Simulation summary

## α-NaFeO2-type HfSrN2 (11-20), thickness t = 6.6 Å
LDA results
average nearest-neighbor distance: 2.157 Å
slab thickness d between the centres of the outermost atoms: 5.470 Å
shortest interatomic distance: 2.012 Å

## WZrC2, (11-20)-oriented film, approximately 9 Å thick, indexed in the ordered unit cell, with V on the outermost W sites
PBEsol results
average nearest-neighbor distance: 2.112 Å
thickness excluding van der Waals radii: 7.859 Å
first-neighbor distance from a substitutional site to the film's host atoms: 1.962 Å

## MnP-type PtGe (0 0 1) (Pnma), thickness t = 9.1 Å
LDA results
average nearest-neighbor distance: 2.466 Å
slab thickness d between the centres of the outermost atoms: 8.177 Å
shortest interatomic distance: 2.432 Å

## alpha-Ti (P63/mmc), (0001) surface, 15.8 Å film
LDA results
average nearest-neighbor distance: 2.732 Å
slab thickness d between the centres of the outermost atoms: 13.39 Å
shortest interatomic distance: 2.683 Å

## tetragonal Cu2LaGe2 (1 0 0) (I4/mmm), thickness t = 6.3 Å
PBEsol results
average nearest-neighbor distance: 2.555 Å
slab thickness d between the centres of the outermost atoms: 4.492 Å
shortest interatomic distance: 2.391 Å

## orthorhombic Cd2MgTe3 (0 1 0) (Imm2), thickness t = 20.6 Å
PBEsol results
average nearest-neighbor distance: 2.781 Å
slab thickness d between the centres of the outermost atoms: 18.72 Å
shortest interatomic distance: 2.755 Å

## rhombohedral PdRuSi4 (11-20) (R-3m), thickness t = 4.0 Å
PBE results
average nearest-neighbor distance: 2.418 Å
slab thickness d between the centres of the outermost atoms: 2.370 Å
shortest interatomic distance: 2.336 Å

## orthorhombic ZnCd2S2Se (0 1 0) (Imm2), thickness t = 4.1 Å
PBE results
average nearest-neighbor distance: 2.410 Å
slab thickness d between the centres of the outermost atoms: 4.744 Å
shortest interatomic distance: 2.324 Å

## hexagonal Li3Sb (0001), thickness t = 8.3 Å
PBE results
average nearest-neighbor distance: 2.660 Å
slab thickness d between the centres of the outermost atoms: 6.533 Å
shortest interatomic distance: 2.611 Å

## Pt2Se3Te (P3m1), sheet, 2 layers
PBE+D3(BJ) results
average nearest-neighbor distance: 2.565 Å
thickness excluding van der Waals radii: 17.38 Å
average spacing between adjacent layers: 9.764 Å

## monoclinic ScYN2 (0 1 0) (C2/m), thickness t = 6.6 Å
PBEsol results
average nearest-neighbor distance: 2.116 Å
slab thickness d between the centres of the outermost atoms: 4.994 Å
shortest interatomic distance: 2.042 Å

## trigonal ordered In0.5Al0.5Se0.5Te0.5 (P3m1), 2D sheet, 3-layer stack
rev-vdW-DF2 results
average nearest-neighbor distance: 2.668 Å
thickness excluding van der Waals radii: 22.37 Å
average spacing between adjacent layers: 8.548 Å

## hexagonal SnMn3 (0001) (P63/mmc), thickness t = 6.5 Å
PBE results
average nearest-neighbor distance: 2.700 Å
slab thickness d between the centres of the outermost atoms: 5.060 Å
shortest interatomic distance: 2.681 Å

## fluorite-type CoSi2 (Fm-3m), (111) surface, 6.1 Å film
PBEsol results
average nearest-neighbor distance: 2.279 Å
slab thickness d between the centres of the outermost atoms: 4.427 Å
shortest interatomic distance: 2.270 Å

## TlIn (Imma), (110) surface, 11.3 Å film
PBE results
average nearest-neighbor distance: 3.308 Å
slab thickness d between the centres of the outermost atoms: 8.641 Å
shortest interatomic distance: 3.232 Å

## monoclinic ordered Zr0.5Ti0.5GeSi (1 0 0) (C2), thickness t = 8.8 Å
PBE results
average nearest-neighbor distance: 2.578 Å
slab thickness d between the centres of the outermost atoms: 6.859 Å
shortest interatomic distance: 2.396 Å

## rhombohedral CuAuLi4Sb2 (11-20) (R3m), thickness t = 11.3 Å
PBEsol results
average nearest-neighbor distance: 2.625 Å
slab thickness d between the centres of the outermost atoms: 9.767 Å
shortest interatomic distance: 2.461 Å

## orthorhombic NiTiZrSi3 (0 1 0) (Amm2), thickness t = 7.4 Å
PBEsol results
average nearest-neighbor distance: 2.399 Å
slab thickness d between the centres of the outermost atoms: 5.814 Å
shortest interatomic distance: 2.222 Å

## ZrLiSiAs (P4/nmm), (100) surface, 5.4 Å film
PBEsol results
average nearest-neighbor distance: 2.560 Å
slab thickness d between the centres of the outermost atoms: 4.710 Å
shortest interatomic distance: 2.483 Å

## blue gold (In2Au), (1 1 1) slab, thickness t = 15.1 Å
PBEsol results
average nearest-neighbor distance: 2.831 Å
slab thickness d between the centres of the outermost atoms: 13.27 Å
shortest interatomic distance: 2.827 Å

## rhombohedral ordered In0.5Ga0.5P0.75As0.25 (11-20) (R3m), thickness t = 4.1 Å
PBE results
average nearest-neighbor distance: 2.391 Å
slab thickness d between the centres of the outermost atoms: 2.954 Å
shortest interatomic distance: 2.311 Å

## AlGaP2 (P3m1), (11-20) surface, 9.7 Å film
PBE results
average nearest-neighbor distance: 2.351 Å
slab thickness d between the centres of the outermost atoms: 8.108 Å
shortest interatomic distance: 2.307 Å

## zinc-blende HgS (1 1 0), thickness t = 8.3 Å
PBEsol results
average nearest-neighbor distance: 2.480 Å
slab thickness d between the centres of the outermost atoms: 6.614 Å
shortest interatomic distance: 2.477 Å

## PdPt, (101)-oriented film, parent-cubic {111} orientation, thickness of about 14 Å, with replacement of the outermost platinum by gold
PBEsol results
average nearest-neighbor distance: 2.735 Å
thickness excluding van der Waals radii: 11.48 Å
first-neighbor distance from a substitutional site to the film's host atoms: 2.750 Å

## trigonal Al3SbAs2 (11-20) (P3m1), thickness t = 6.3 Å
PBE results
average nearest-neighbor distance: 2.505 Å
slab thickness d between the centres of the outermost atoms: 5.008 Å
shortest interatomic distance: 2.449 Å

## trigonal ordered Sc0.5Ga0.5N (11-20) (P3m1), thickness t = 10.2 Å
PBE results
average nearest-neighbor distance: 1.966 Å
slab thickness d between the centres of the outermost atoms: 8.694 Å
shortest interatomic distance: 1.872 Å

## orthorhombic Co2Si (0 0 1), thickness t = 13.9 Å
PBEsol results
average nearest-neighbor distance: 2.282 Å
slab thickness d between the centres of the outermost atoms: 12.78 Å
shortest interatomic distance: 2.217 Å

## orthorhombic SiO2 (0 1 0) (Pna21), thickness t = 14.2 Å
PBE results
average nearest-neighbor distance: 1.607 Å
slab thickness d between the centres of the outermost atoms: 13.29 Å
shortest interatomic distance: 1.524 Å

## ordered GaTe0.5Se0.5, 2D sheet
PBEsol results
average nearest-neighbor distance: 2.489 Å
thickness excluding van der Waals radii: 5.122 Å
unit-cell parameter a: 3.909 Å
unit cell dimension b: 6.728 Å
average nearest-neighbor distance around Te (CN = 3): 2.644 Å
average nearest-neighbor distance around Se (CN = 3): 2.483 Å

## ZrPtSi2 (Pmc21), (010) surface, 6.9 Å film
PBEsol results
average nearest-neighbor distance: 2.511 Å
slab thickness d between the centres of the outermost atoms: 5.894 Å
shortest interatomic distance: 2.473 Å

## hexagonal MoTiN2 (11-20) (P-6m2), thickness t = 8.5 Å
PBEsol results
average nearest-neighbor distance: 2.062 Å
slab thickness d between the centres of the outermost atoms: 7.020 Å
shortest interatomic distance: 1.968 Å

## rhombohedral SnIn3Au2 (11-20) (R3m), thickness t = 9.3 Å
PBEsol results
average nearest-neighbor distance: 2.812 Å
slab thickness d between the centres of the outermost atoms: 7.254 Å
shortest interatomic distance: 2.760 Å